r2SCAN on HSE06 geometries gives Ca on Ga's site next to interstitial F in wurtzite GaN [P63mc] (charge -1, spin 1/2, about C1 symmetry, nucleus: Ca with 1 F at 2.19 Å and 4 N at 2.22 to 2.40 Å, part of the defect, 2.4 Å from the atom with the most spin) (remark: the isotropic part lacks core polarization) an isotropic ⁴³Ca hyperfine coupling a of -5.14 MHz and an axial ⁴³Ca hyperfine coupling b (A∥ = a + 2b) of -4.11 MHz.
DD-PBE0 on HSE06 geometries predicts that the Ca_Sn defect in rutile SnO₂ (charge 0, spin 1, about C2v symmetry, nucleus: Ca with 6 O at 2.17 to 2.38 Å, part of the defect, 2.38 Å from the atom with the most spin) (remark: the isotropic part lacks core polarization) has an isotropic ⁴³Ca hyperfine coupling a of 2.31 MHz and an axial ⁴³Ca hyperfine coupling b (A∥ = a + 2b) of 0.08 MHz.
r2SCAN on HSE06 geometries predicts that the (Ca_Al + Ge_Al) complex in alpha-Al₂O₃ [R3̄c] (charge +1, spin 1/2, about C1 symmetry, nucleus: Ca with 6 O at 2.06 to 2.37 Å, part of the defect, 4.08 Å from the atom with the most spin) (remark: the isotropic part lacks core polarization) has an isotropic ⁴³Ca hyperfine coupling a of -10.2 MHz and an axial ⁴³Ca hyperfine coupling b (A∥ = a + 2b) of -3.75 MHz.
DD-PBE0 on HSE06 geometries predicts that the (Ca_Ga + Cl_O) complex in beta-Ga₂O₃ (charge +2, spin 1, on the Ga site with 4 O at a mean 1.84 Å and the O site with 3 Ga at a mean 1.91 Å, about C1 symmetry, nucleus: Ca with 6 O at 2.11 to 2.58 Å and 1 Cl at 2.60 Å, part of the defect, 2.18 Å from the atom with the most spin) (remark: the isotropic part lacks core polarization) has an isotropic ⁴³Ca hyperfine coupling a of -4.22 MHz and an axial ⁴³Ca hyperfine coupling b (A∥ = a + 2b) of -1.53 MHz.
DD-PBE0 on HSE06 geometries gives the (Ca_Al + Hf_Al) complex in wurtzite AlN [P6₃mc] (charge +1, spin 1/2, about C1 symmetry, nucleus: Ca with 5 N at 2.16 to 2.76 Å, part of the defect, 2.19 Å from the atom with the most spin) (remark: the isotropic part lacks core polarization) an isotropic ⁴³Ca hyperfine coupling a of -17.5 MHz and an axial ⁴³Ca hyperfine coupling b (A∥ = a + 2b) of -8.95 MHz.
DD-PBE0 on HSE06 geometries predicts that the (Ca_Y + Zr_Y) complex in bixbyite Y₂O₃ (charge -1, spin 1/2, on the Y site with 6 O at a mean 2.28 Å and the Y site with 6 O at a mean 2.28 Å, about C1 symmetry, nucleus: Ca with 6 O at 2.35 to 2.44 Å, part of the defect, 3.57 Å from the atom with the most spin) (remark: the isotropic part lacks core polarization) has an isotropic ⁴³Ca hyperfine coupling a of -0.42 MHz and an axial ⁴³Ca hyperfine coupling b (A∥ = a + 2b) of -0.04 MHz.
r2SCAN on HSE06 geometries gives the (Ca_Hf + N_O) complex in monoclinic HfO₂ [P2₁/c] (charge -2, spin 1/2, on the O site with 4 Hf at a mean 2.20 Å, about C1 symmetry, nucleus: Ca with 6 O at 2.18 to 2.36 Å and 1 N at 2.48 Å, part of the defect, 2.48 Å from the atom with the most spin) (remark: the isotropic part lacks core polarization) an isotropic ⁴³Ca hyperfine coupling a of -7.25 MHz and an axial ⁴³Ca hyperfine coupling b (A∥ = a + 2b) of -2.76 MHz.